Simulation summary

Calculations on a Zn atom (bonded to 5 O; 3.86 Å from the defect) at an O vacancy holding one H (charge +1; as H on metal; the missing O was bonded to 2 In and 2 Zn; nearest metals In at 1.9 Å, Zn at 2.0 Å, Zn at 2.2 Å, In at 3.0 Å and Ga at 3.0 Å) in amorphous In-Ga-Zn oxide (In:Ga:Zn = 1:1:4) with LAK on r2SCAN geometries (remark: such values missed their lab check; a learned potential made the glass) yield a ⁶⁷Zn quadrupolar coupling constant C_Q of -30.6 MHz.
Calculations on a Zn atom (neighbours O at 1.99, 2.00 and 2.02 Å; H at 1.61 Å; nearest metal Zn at 2.70 Å; 1.61 Å from the defect) at interstitial H (charge -1; as H on metal; nearest metals Zn at 1.6 Å, Zn at 1.7 Å, Zn at 2.9 Å, Zn at 3.1 Å and Ga at 3.2 Å) in amorphous ternary oxide containing gallium and zinc in a mole ratio of 1 to 2 with LAK on r2SCAN geometries (remark: such values missed their lab check; a learned potential made the glass; usually not the lowest form at this charge) yield a ⁶⁷Zn quadrupolar coupling constant C_Q of 16.4 MHz and an asymmetry parameter of the nuclear quadrupole interaction of 0.72.
Calculations on a Zn atom (bonded to 4 O; 1.99 Å from the defect) at an O vacancy (charge +2; the missing O was bonded to 1 Ga and 3 Zn; nearest metals Zn at 2.0 Å, Zn at 2.4 Å, Zn at 2.6 Å, Ga at 2.6 Å and Zn at 3.0 Å) in amorphous ternary oxide containing gallium and zinc in a mole ratio of 1 to 5 with LAK on r2SCAN geometries (remark: such values missed their lab check; a learned potential made the glass) yield a ⁶⁷Zn quadrupolar coupling constant C_Q of -12.7 MHz.
With DFT (r2SCAN), we obtain for a Zn atom (bonded to 3 O; to 4 O without the defect; 2.44 Å from the defect) at an O vacancy (charge 0; the missing O was bonded to 2 Ga and 2 Zn; nearest metals Ga at 1.2 Å, Ga at 1.6 Å, Zn at 2.4 Å, Zn at 2.4 Å and Zn at 3.4 Å) in amorphous Ga-Zn oxide (Ga:Zn = 1:1) (remark: such values missed their lab check; a learned potential made the glass) a ⁶⁷Zn quadrupolar coupling constant C_Q of 51.4 MHz and an asymmetry parameter of the nuclear quadrupole interaction of 0.61.
With HSE06 on r2SCAN geometries, we obtain for a Zn atom (bonded to 4 O; 3.19 Å from the defect) at interstitial H (charge -1; as H on metal; nearest metals Zn at 1.7 Å, Zn at 1.8 Å, Zn at 2.9 Å, Zn at 2.9 Å and In at 3.1 Å) in amorphous phase of In-Ga-Zn-O with 5:1:6 cation stoichiometry (remark: such values missed their lab check; a learned potential made the glass; usually not the lowest form at this charge) a ⁶⁷Zn quadrupolar coupling constant C_Q of 20.0 MHz.
Calculations on a Zn atom (bonded to 4 O; 3.19 Å from the defect) at an O vacancy holding one H (charge -1; as H on metal; the missing O was bonded to 1 In and 3 Zn; nearest metals Zn at 1.9 Å, Zn at 2.1 Å, Zn at 2.1 Å, In at 2.2 Å and Zn at 3.1 Å) in amorphous In-Zn oxide (In:Zn = 1:3) with LAK on r2SCAN geometries (remark: such values missed their lab check; a learned potential made the glass; it may ionize in a larger cell; metals trap two of the electrons, and in HSE06 such forms are almost never as stable as charge +1) yield a ⁶⁷Zn quadrupolar coupling constant C_Q of -20.3 MHz.
Calculations on a Zn atom (bonded to 4 O; 3.67 Å from the defect) at an O vacancy (charge +2; the missing O was bonded to 2 Ga and 1 Zn; nearest metals Ga at 2.0 Å, Ga at 2.4 Å, Zn at 2.9 Å, Ga at 3.0 Å and Zn at 3.7 Å) in amorphous ternary oxide containing gallium and zinc in a mole ratio of 2 to 1 with LAK on r2SCAN geometries (remark: such values missed their lab check; a learned potential made the glass; includes a lasting rearrangement of the glass; the sign means little, as η is near 1) yield a ⁶⁷Zn quadrupolar coupling constant C_Q of 24.4 MHz.
Calculations on a Zn atom (bonded to 4 O at 1.96 to 2.03 Å) in amorphous In-Zn oxide (In:Zn = 1:2) (defect-free, quenched sample 5) with r2SCAN with semicore states (remark: such values missed their lab check; a learned potential made the glass) yield a ⁶⁷Zn quadrupolar coupling constant C_Q of 22.4 MHz.
With DFT (r2SCAN), we obtain for a Zn atom (bonded to 4 O; 3.57 Å from the defect) at an O vacancy (charge 0; the missing O was bonded to 3 In; nearest metals In at 1.6 Å, In at 2.0 Å, In at 2.1 Å, Zn at 3.6 Å and Zn at 3.6 Å) in amorphous ternary oxide containing indium and zinc in a mole ratio of 2 to 1 (remark: such values missed their lab check; a learned potential made the glass; the sign means little, as η is near 1) a ⁶⁷Zn quadrupolar coupling constant C_Q of 20.1 MHz and an asymmetry parameter of the nuclear quadrupole interaction of 0.98.
Calculations on a Zn atom (bonded to 4 O; 2.83 Å from the defect) at interstitial H (charge +1; as a hydroxyl; nearest metals Zn at 2.4 Å, Zn at 2.4 Å, Zn at 2.5 Å, Zn at 2.8 Å and Zn at 2.8 Å) in amorphous ternary oxide containing indium and zinc in a mole ratio of 1 to 5 with LAK on r2SCAN geometries (remark: such values missed their lab check; a learned potential made the glass) yield a ⁶⁷Zn quadrupolar coupling constant C_Q of 25.6 MHz.
With LAK on r2SCAN geometries, we obtain for a Zn atom (bonded to 4 O and 1 H; to 5 O without the defect; 2.17 Å from the defect) at interstitial H (charge -1; as H on metal; nearest metals Zn at 1.9 Å, In at 1.9 Å, Zn at 2.1 Å, Zn at 2.2 Å and In at 3.4 Å) in amorphous In-Ga-Zn oxide (In:Ga:Zn = 2:1:3) (remark: such values missed their lab check; a learned potential made the glass; usually not the lowest form at this charge; includes a lasting rearrangement of the glass) a ⁶⁷Zn quadrupolar coupling constant C_Q of -18.2 MHz.
Calculations on a Zn atom (bonded to 3 O and 1 H; to 4 O without the defect; 1.67 Å from the defect) at an O vacancy holding two H (charge 0; as two H on metals; the missing O was bonded to 4 Zn; nearest metals Zn at 1.8 Å, Zn at 2.1 Å, Zn at 2.4 Å, Zn at 2.8 Å and Ga at 3.4 Å) in amorphous phase of In-Ga-Zn-O with 1:3:6 cation stoichiometry with HSE06 on r2SCAN geometries (remark: such values missed their lab check; a learned potential made the glass) yield a ⁶⁷Zn quadrupolar coupling constant C_Q of -10.5 MHz.
With LAK on r2SCAN geometries, we obtain for a Zn atom (bonded to 4 O at 1.93 to 2.06 Å) in amorphous phase of In-Ga-Zn-O with 3:2:1 cation stoichiometry (melt-quench model no. 4, without defects) (remark: such values missed their lab check; a learned potential made the glass) a ⁶⁷Zn quadrupolar coupling constant C_Q of 22.0 MHz.
With HSE06 on r2SCAN geometries, we obtain for a Zn atom (bonded to 4 O; 2.92 Å from the defect) at an O vacancy holding one H (charge -1; as H on metal; the missing O was bonded to 2 Ga and 1 Zn; nearest metals Ga at 1.5 Å, Ga at 1.7 Å, Zn at 2.3 Å, Ga at 3.2 Å and Ga at 3.3 Å) in amorphous In-Ga-Zn oxide (In:Ga:Zn = 1:3:2) (remark: such values missed their lab check; a learned potential made the glass; metals trap two of the electrons, and in HSE06 such forms are almost never as stable as charge +1) a ⁶⁷Zn quadrupolar coupling constant C_Q of 23.1 MHz.
Calculations on a Zn atom (bonded to 4 O; 3.63 Å from the defect) at an O vacancy (charge +2; the missing O was bonded to 3 In and 1 Zn; nearest metals Zn at 2.0 Å, In at 2.2 Å, In at 2.6 Å, Zn at 2.8 Å and In at 3.2 Å) in amorphous phase of In-Ga-Zn-O with 2:1:2 cation stoichiometry with DFT (r2SCAN) (remark: such values missed their lab check; a learned potential made the glass; the sign means little, as η is near 1) yield a ⁶⁷Zn quadrupolar coupling constant C_Q of 20.9 MHz and an asymmetry parameter of the nuclear quadrupole interaction of 0.99.
Calculations on a Zn atom (bonded to 4 O at 1.90 to 2.07 Å) in amorphous In-Ga-Zn oxide (In:Ga:Zn = 1:1:2) (defect-free, quenched sample 7) with LAK on r2SCAN geometries (remark: such values missed their lab check; a learned potential made the glass) yield a ⁶⁷Zn quadrupolar coupling constant C_Q of 31.6 MHz.
With LAK on r2SCAN geometries, we obtain for a Zn atom (bonded to 4 O at 1.90 to 2.09 Å) in amorphous phase of In-Ga-Zn-O with 5:1:3 cation stoichiometry (melt-quench model no. 6, without defects) (remark: such values missed their lab check; a learned potential made the glass) a ⁶⁷Zn quadrupolar coupling constant C_Q of 27.6 MHz.